tetragonal Ba2O6SnTi in #123, under uniaxial strain of +2.4% in the [001] direction
functional: PBE
remark: doubtful
harmonic mean of the directional hole effective masses: 1.371 m_0

ScAlN2 in Cm
functional: r²SCAN
harmonic mean of the directional hole effective masses: 2.837 m_0

CuBiBr2I2 in P2/m, at 4.5 GPa
functional: r2SCAN+rVV10
remark: doubtful
harmonic mean of the directional hole effective masses: 0.801 m_0

cubic Cs3Sb, 2 GPa
functional: PBEsol
harmonic mean of the directional hole effective masses: 0.537 m_0

orthorhombic La3NbO7 in #63, uniaxially strained by +2.4% along [100], zero transverse strain
functional: r²SCAN
harmonic mean of the directional hole effective masses: 2.015 m_0
strain energy Es: 6.310 meV per atom
stress along the uniaxial loading direction (positive for tension): 5.911 GPa

monoclinic AlBr2Cl2Li in #8
functional: PBE+D3(BJ)
remark: doubtful
harmonic mean of the directional hole effective masses: 0.962 m_0

rhombohedral Bi2HfO6Pb in #146
functional: LDA
harmonic mean of the directional hole effective masses: 0.846 m_0

hexagonal CSi in #187, under uniaxial strain of +2% in the [1-100] direction
functional: PBEsol
remark: doubtful
harmonic mean of the directional hole effective masses: 0.716 m_0
observed: unstrained CSi (phase not stated): hole mass = 1 m_e (mean value)

trigonal Ba3O9Ti2Zr in #164, sheared by +3% between the [0001] and [1-100] axes
functional: PBEsol
remark: doubtful
harmonic mean of the directional hole effective masses: 1.177 m_0

Ga3AlPAs3 in R3m, +1% biaxial strain in the (0001) plane
functional: PBEsol
harmonic mean of the directional hole effective masses: 0.138 m_0
strain energy Es: 2.104 meV per atom
mean in-plane normal stress in the tension-positive convention: 1.609 GPa

trigonal InO3Sc in #156
functional: PBE+D3(BJ)
remark: doubtful
harmonic mean of the directional hole effective masses: 1.847 m_0

orthorhombic ordered AlAs0.5Sb0.5 in #31, under uniaxial strain of -1.5% in the [010] direction
functional: PBEsol
harmonic mean of the directional hole effective masses: 0.321 m_0
strain energy Es: 1.722 meV per atom
stress along the uniaxial loading direction (positive for tension): -1.400 GPa

HfZr3O8 in Amm2, +1% biaxial strain in the (010) plane, other dimensions held
functional: PBE
remark: doubtful
harmonic mean of the directional hole effective masses: 1.237 m_0

WMoO6 in P4/n
functional: TPSS
remark: doubtful
harmonic mean of the directional hole effective masses: 1.792 m_0

tetragonal O2Ti in #137
functional: PBEsol+U
remark: doubtful
harmonic mean of the directional hole effective masses: 1.206 m_0
observed: O2Ti (anatase, I41/amd): hole mass = 0.8 m_e (298 K)

Al5InSe3Te3, nanosheet
functional: LDA
harmonic mean of the directional hole effective masses: 2.314 m_0

rhombohedral Ga2O6SrTi in #155, fixed SrAl2TiO6 cell
functional: AM05
remark: doubtful
harmonic mean of the directional hole effective masses: 2.032 m_0

tetragonal CuMnRbS2 in #119, +1% (100) biaxial strain
functional: PBEsol
harmonic mean of the directional hole effective masses: 1.089 m_0
highest spin moment of any atom: 3.623 μB
strain energy Es: 0.931 meV per atom
mean in-plane normal stress in the tension-positive convention: 0.836 GPa

tetragonal ordered Sn0.5Si0.5O2 in #109, uniaxially strained by +1% along [001], zero transverse strain
functional: PBE
harmonic mean of the directional hole effective masses: 1.461 m_0
strain energy Es: 1.639 meV per atom
stress along the uniaxial loading direction (positive for tension): 5.260 GPa

ferroelectric LiO3Ta in #161, under uniaxial strain of +1% in the [11-20] direction
functional: PBEsol
remark: doubtful
harmonic mean of the directional hole effective masses: 2.295 m_0

Ge2ZrTiO6 in P4/mmm
functional: PBEsol
harmonic mean of the directional hole effective masses: 1.506 m_0

rhombohedral AlO3Sc in #161
functional: RPBE
harmonic mean of the directional hole effective masses: 1.125 m_0

anti-CdCl2-type Cs2O, 2 GPa
functional: r²SCAN
harmonic mean of the directional hole effective masses: 1.639 m_0

trigonal Se5TeZn6 in #156
functional: PBE
harmonic mean of the directional hole effective masses: 0.268 m_0
Voigt–Reuss–Hill shear modulus: 25.55 GPa
Young's modulus (Voigt–Reuss–Hill average): 66.10 GPa
elastic modulus C11: 89.35 GPa
elastic modulus C12: 39.11 GPa

orthorhombic Ba3HfO9Ti2 in #25, under uniaxial strain of -1.6% in the [010] direction
functional: PBEsol
remark: doubtful
harmonic mean of the directional hole effective masses: 1.221 m_0

tetragonal Al2As4BGa in #111, +1.2% (001) biaxial strain
functional: PBEsol
harmonic mean of the directional hole effective masses: 0.163 m_0
strain energy Es: 2.393 meV per atom
mean in-plane normal stress in the tension-positive convention: 1.554 GPa

monoclinic ordered Sn0.25Ge0.25Si0.5O2 in #6
functional: PBE+D3(BJ)
harmonic mean of the directional hole effective masses: 1.531 m_0

LaSbSnTe4, nanosheet
functional: revTPSS
harmonic mean of the directional hole effective masses: 0.293 m_0

rhombohedral AsLi2NbO6 in #146
functional: PBE
remark: doubtful
harmonic mean of the directional hole effective masses: 3.263 m_0

tetragonal GeHfO4 in #113, +2.4% (001) biaxial strain
functional: PW91
harmonic mean of the directional hole effective masses: 2.027 m_0

rhombohedral ordered Al0.5In0.5GaO3 in #146
functional: PBE
harmonic mean of the directional hole effective masses: 1.706 m_0

tetragonal O6PbSn2Sr in #123
functional: PBEsol
remark: doubtful
harmonic mean of the directional hole effective masses: 1.332 m_0